DFT results

MACE-MPA-0 (machine-learned potential) run on SnSi3O8 (Cmmm, No. 65), O_{i}^× defect, pure-element reservoirs, 24-atom supercell finished: energy of formation = 3.03 eV
DFT (LDA) run on CsCl-type AlIr, V_{Ir}^× defect, 32-atom simulation cell, Ir-rich chemical potentials finished: energy of formation = 1.28 eV